DFT results

cubic chromium monogermanide (space group P2_13), transition: Néel by r2SCAN => energy of the disordered local moment (DLM) state above the ordered state 56 meV per spin, fraction of the local moment magnitude retained in the spin-disordered state 98 %, pressure difference Δp (magnetically disordered minus ordered) -0.5 GPa
cubic FeGa4 (space group Im-3m), transition: Curie by r2SCAN => energy of the disordered local moment (DLM) state above the ordered state 209 meV per spin, fraction of the local moment magnitude retained in the spin-disordered state 87 %, pressure difference Δp (magnetically disordered minus ordered) -0.6 GPa